First-principles data

La3Te2S (No. 164), pressurized to 4 GPa
functional: HISS
calculated electronic band gap: 0.0 eV

Ag4TiGeS6 (No. 1)
functional: r²SCAN0
calculated electronic band gap: 2.9 eV

YGaCO (No. 166)
functional: MACE-MPA-0 (machine-learned potential)
lowest optical phonon frequency at Γ (imaginary shown as negative): 73.51 cm-1

SrLaAu2P2 (P-3m1)
functional: r²SCAN-L
electronic DOS in a window of about ±0.2 eV centered on the Fermi energy: 0.367 states/eV per atom

ordered WTiS3.5Se0.5 (No. 156), biaxial ε_∥ = -1.5%, (0001) plane
functional: rVV10
V/N: 19 Å³ per atom

BaIn2 (No. 74), biaxial ε_∥ = -1.5%, (001) plane
functional: r2SCAN meta-GGA
calculated electronic band gap: 0.0 eV

CsGaCl3 (P-1)
functional: DFT (PBEsol)
lattice constant b: 7.113 Å
cell parameter along the c axis: 8.334 Å
ρ: 3.017 g cm⁻³
⟨d_NN⟩: 2.488 Å

ordered Ba0.5Sr0.5NbO3 (No. 225)
functional: TM
electronic DOS in a window of about ±0.4 eV centered on the Fermi energy: 0.255 states/eV per atom

Tl3SCl (C2/m)
functional: rVV10
lowest optical phonon frequency at Γ (imaginary shown as negative): 21.71 cm-1

Ta2W2Ti (No. 107)
functional: MACE-MPA-0 (machine-learned potential)
isotropic shear modulus μ (Hill approximation): 63.13 GPa
isotropic Young's modulus in the Voigt–Reuss–Hill (VRH) scheme: 171.0 GPa
stiffness matrix element C11: 328.6 GPa
stiffness matrix element C12: 136.4 GPa
stiffness matrix element C13: 138.5 GPa
stiffness matrix element C33: 281.9 GPa

HfSi (F-43m)
functional: SevenNet-l3i5 (machine-learned potential)
E_f: 0.6 eV per atom
experiment: HfSi (Pnma): formation enthalpy = -34 kcal/mol (298 K, listed as formation energy)

Gd2MnCo2 (No. 71)
functional: DFT (PBEsol)
remark: without LO-TO splitting
ω_max(Γ): 231 cm-1